First-principles data

PBEsol gives Li2Ba6Cd2S9 in P3m1 a D_calc of 4.29 g/cm3. r²SCAN gives Li5Ca3MnN6 in Pnma a D_calc of 2.83 g/cm3, a signed distance to the hull of all other phases (positive above) of 138 meV atom⁻¹ and a cohesive energy E_c of 3.72 eV atom⁻¹. r²SCAN gives BaInHO2 in P4/mmm a D_calc of 6.54 g/cm3 and a signed distance to the hull of all other phases (positive above) of 82 meV atom⁻¹. r²SCAN gives Sr2Nb5O9 in P4/mmm a D_calc of 6.28 g/cm3, a signed distance to the hull of all other phases (positive above) of 17 meV atom⁻¹, a cohesive energy E_c of 6.62 eV atom⁻¹ and a total DOS at the Fermi energy of 0.15 per eV per atom. r²SCAN+U predicts that K3FeO4 in Pnma has a D_calc of 2.93 g/cm3 and a signed distance to the hull of all other phases (positive above) of 3 meV atom⁻¹. r²SCAN+U gives Lu2CoHfO6 in P2_1/c a D_calc of 9.53 g/cm3 and a signed distance to the hull of all other phases (positive above) of 59 meV atom⁻¹. r²SCAN predicts that Y13Rh4Sb9Te4 in R3 has a D_calc of 6.32 g/cm3, a signed distance to the hull of all other phases (positive above) of 23 meV atom⁻¹, a cohesive energy E_c of 4.91 eV atom⁻¹ and a total DOS at the Fermi energy of 0.13 per eV per atom. PBE gives Sr2GaTaO6 in Fm-3m a D_calc of 6.84 g/cm3, a signed distance to the hull of all other phases (positive above) of 5 meV atom⁻¹ and a cohesive energy E_c of 6.02 eV atom⁻¹. PBE gives IrSi3BP4 in P1 a D_calc of 4.82 g/cm3, a signed distance to the hull of all other phases (positive above) of 19 meV atom⁻¹ and a cohesive energy E_c of 5.03 eV atom⁻¹. r²SCAN predicts that BaSn(AsO4)2 in P321 has a D_calc of 4.83 g/cm3 and a signed distance to the hull of all other phases (positive above) of 45 meV atom⁻¹. r²SCAN+rVV10 gives RbTlTe2 in I-4 a D_calc of 6.26 g/cm3, a signed distance to the hull of all other phases (positive above) of 31 meV atom⁻¹ and a cohesive energy E_c of 2.69 eV atom⁻¹. r²SCAN+rVV10 predicts that KOsO2F2 in I4/mcm has a D_calc of 5.72 g/cm3, a signed distance to the hull of all other phases (positive above) of -4 meV atom⁻¹, a cohesive energy E_c of 4.81 eV atom⁻¹ and a total DOS at the Fermi energy of 0.23 per eV per atom. In the lab, Th2N2Se (P-3m1) shows a density of 9.43 g/cm³ (Ce2O2S type, X-ray density, X-ray diffraction). PBE gives Th2N2Se in P-3m1 a D_calc of 9.31 g/cm3, a signed distance to the hull of all other phases (positive above) of -290 meV atom⁻¹ and a cohesive energy E_c of 7.07 eV atom⁻¹. r²SCAN+rVV10 predicts that LaAcS3 in Pnma has a D_calc of 5.84 g/cm3, a signed distance to the hull of all other phases (positive above) of -7 meV atom⁻¹ and a cohesive energy E_c of 6.01 eV atom⁻¹. r²SCAN+rVV10 gives MnRhP in P4/nmm a D_calc of 7.55 g/cm3, a signed distance to the hull of all other phases (positive above) of 127 meV atom⁻¹, a cohesive energy E_c of 4.91 eV atom⁻¹ and a total DOS at the Fermi energy of 0.25 per eV per atom. PBE gives CaSn2F6 in P-1 a D_calc of 3.95 g/cm3, a signed distance to the hull of all other phases (positive above) of 3 meV atom⁻¹ and a cohesive energy E_c of 4.50 eV atom⁻¹.